{"formula": "TiNi4Al5 (110) surface", "sg": "No. 123", "case": "4.0-Å-thick slab", "xc": "PET-OMat-S (machine-learned potential)", "surface energy [J/m^2]": 1.6}
{"formula": "CuSbSe (100) surface", "sg": "No. 31", "case": "3.8-Å-thick slab", "xc": "vdW-DF-cx", "remark": "doubtful: it includes the strain energy of another functional's geometry", "surface energy [J/m^2]": 0.7}
{"formula": "HfAuN (100) surface", "sg": "No. 139", "case": "7.7-Å-thick slab", "xc": "MACE-MPA-0 (machine-learned potential)", "surface energy [J/m^2]": 1.4}
{"formula": "ScIrAl2 (001) surface", "sg": "No. 63", "case": "7.0-Å-thick slab", "xc": "DFT (PBEsol)", "surface energy [J/m^2]": 1.8}